{"formula": "Sc3SnC2", "sg": "P63/mmc", "xc": "HSE06 hybrid DFT", "theoretical band gap [eV]": 0.0}
{"formula": "Ca3Ga2O6", "sg": "I4/mmm", "case": "under uniaxial strain of +1% in the [100] direction", "xc": "TASK", "median energy of the optical transitions [eV]": 10.66}